Calculations on the reaction HF(g) → F(surface) + 1/2 H2(g) on F-covered cubic TaN(100) at a coverage of 15.6 F atoms/nm², starting from the clean surface (surface area of 0.77 nm² per cell) with rev-vdW-DF2//r2SCAN+rVV10 (remark: not checked against measurements; a rebuilt layer, which a real surface needn't reach; r2SCAN+rVV10's magnetism here may be an artefact; the slab may be too thin; the starting surface has a lower form) yield an average reaction energy from zero to this coverage of -1.62 eV. With HSE06//r2SCAN+rVV10, we obtain for the reaction HF(g) → F(surface) + 1/2 H2(g) on initially bare 4H-SiC(11-20), after adsorbing 3.7 F per nm² (1.07 nm² cell) (remark: r2SCAN+rVV10 missed its lab check on metals) an average reaction energy from zero to this coverage of -1.60 eV. With r2SCAN+rVV10, we obtain for the reaction F(g) → F(surface) on F-covered Au(111) at a coverage of 27.5 F atoms/nm², starting from the clean surface (surface area of 0.87 nm² per cell) (remark: this method missed its lab check; a rebuilt layer, which a real surface needn't reach) an average reaction energy from zero to this coverage of -2.55 eV. Calculations on the reaction NH3(g) → N(surface) + 3/2 H2(g) on N-covered Mo(211) at a coverage of 8.3 N atoms/nm², starting from the clean surface (surface area of 0.97 nm² per cell) with r2SCAN+rVV10 (remark: this method missed its lab check; a rebuilt layer, which a real surface needn't reach; r2SCAN+rVV10's magnetism here may be an artefact) yield an average reaction energy from zero to this coverage of -0.71 eV. With HSE06//r2SCAN+rVV10, we obtain for the reaction HCl(g) → HCl(surface, split or whole) on GaN(0001) (0.75 ML NH₂ and 0.25 ML NH₃ filling the Ga top sites) + 1.0 HCl adsorbed per nm² (surface area of 1.05 nm² per cell) (remark: not checked against measurements; a rebuilt layer, which a real surface needn't reach; the polar slab has an unscreened field) an average reaction energy from zero to this coverage of -1.39 eV. Calculations on the reaction HF(g) → HF(surface, split or whole) on fluorinated anatase TiO2(101), with 5.2 terminal F and 5.2 bridging F per nm², after adsorbing 0.9 HF per nm² (surface area of 1.16 nm² per cell) with RPBE//r2SCAN+rVV10 (remark: not checked against measurements) yield an average reaction energy from zero to this coverage of 0.08 eV. Calculations on the reaction 1/2 I2(g) → I(surface) on initially bare ZrN(100), after adsorbing 2.4 I per nm² (0.84 nm² cell) with RPBE//r2SCAN+rVV10 (remark: not checked against measurements) yield an average reaction energy from zero to this coverage of -1.95 eV and an avg. reaction energy, initial coverage 1.2 nm⁻², final coverage as stated of -1.76 eV. Calculations on the reaction H(surface) + HBr(g) → Br(surface) + H2(g) on germanium (100)-(2×1) with a single hydrogen on each dimer atom, after 6.3 H per nm² are replaced by bromine (surface area of 1.28 nm² per cell) with (RPA+rSE)@PBEsol//r2SCAN+rVV10 (remark: r2SCAN+rVV10 missed its lab check on metals) yield an average reaction energy from zero to this coverage of -0.88 eV. Calculations on the reaction H2S(g) → S(surface) + H2(g) on S-covered Ru(10-10) at a coverage of 17.4 S atoms/nm², starting from the clean surface (surface area of 0.92 nm² per cell) with r2SCAN+rVV10 (remark: this method missed its lab check; a rebuilt layer, which a real surface needn't reach; r2SCAN+rVV10's magnetism here may be an artefact) yield an average reaction energy from zero to this coverage of -1.25 eV. With rev-vdW-DF2//r2SCAN+rVV10, we obtain for the reaction 1/2 Cl2(g) → Cl(surface) on Cl/CoSi₂(111) (Si-Co-Si trilayer termination) at 8.2 Cl nm⁻², from the clean surface (surface area of 1.10 nm² per cell) (remark: not checked against measurements) an average reaction energy from zero to this coverage of -2.09 eV and an avg. reaction energy, initial coverage 3.6 nm⁻², final coverage as stated of -2.22 eV. Calculations on the reaction Cl(g) → Cl(surface) on initially bare Rh(111), after adsorbing 8.0 Cl per nm² (0.75 nm² cell) with RPBE//r2SCAN+rVV10 (remark: r2SCAN+rVV10 missed its lab check; r2SCAN+rVV10's magnetism here may be an artefact) yield an average reaction energy from zero to this coverage of -2.50 eV. Calculations on the reaction H(surface) + HCl(g) → Cl(surface) + H2(g) on diamond(111), with one H on each top C atom, after replacing 4.6 H per nm² by Cl (surface area of 0.88 nm² per cell) with HSE06//r2SCAN+rVV10 (remark: r2SCAN+rVV10 missed its lab check on metals) yield an average reaction energy from zero to this coverage of 0.95 eV and an avg. reaction energy, initial coverage 1.1 nm⁻², final coverage as stated of 0.97 eV. Calculations on the reaction 1/2 I2(g) → I(surface) on initially unpassivated, dimerized silicon (100) in the buckled p(2×2) structure, after adsorbing 10.2 iodine atoms per nm² (surface area of 1.18 nm² per cell) with rev-vdW-DF2//r2SCAN+rVV10 (remark: r2SCAN+rVV10 missed its lab check on metals; a rebuilt layer, which a real surface needn't reach) yield an average reaction energy from zero to this coverage of -1.19 eV and an avg. reaction energy, initial coverage 8.5 nm⁻², final coverage as stated of -0.48 eV. Calculations on the reaction O(surface) + 1/2 S2(g) → S(surface) + 1/2 O2(g) on initially bare α-Al2O3(1-102), after replacing 4.1 O per nm² by S (1.22 nm² cell) with HSE06//r2SCAN+rVV10 (remark: not checked against measurements) yield an average reaction energy from zero to this coverage of 2.32 eV.